HISS predicts that the (11-20) surface of Na4CdAs2 (space group R-3m) (10.2 Å film) has a calculated VBM–CBM gap of 1.26 eV.